Simulation summary

Na4H2O (#55)
functional: HSE
computed smallest valence-to-conduction band separation at the same k-point: 3.67 eV
computed electronic band gap E_g with SOC included: 3.51 eV

Y6NiSi2S14 (#143)
functional: HSE
computed smallest valence-to-conduction band separation at the same k-point: 3.05 eV

AgBSe2 (#122)
functional: HSE
computed smallest valence-to-conduction band separation at the same k-point: 2.62 eV
computed electronic band gap E_g with SOC included: 2.58 eV

Na2YSbSe4 (#10)
functional: HSE
computed smallest valence-to-conduction band separation at the same k-point: 1.94 eV
computed electronic band gap E_g with SOC included: 1.65 eV
computed minimum direct band gap with spin-orbit coupling: 1.87 eV